Calculated properties

interstitial O in amorphous In2O3, at a site where it rests at charge 0 as a peroxide ion, with O bonded to In at 2.12 Å, In at 2.20 Å, and O bonded to In at 2.17 Å, In at 2.21 Å
functional: r2SCAN
remark: a learned potential made the glass; not checked against measurements, and a related check on crystals missed; the RPA puts such levels lower in energy; one site in one model; includes a lasting rearrangement of the glass
(0/-2) thermodynamic transition level below the conduction band edge: 0.76 eV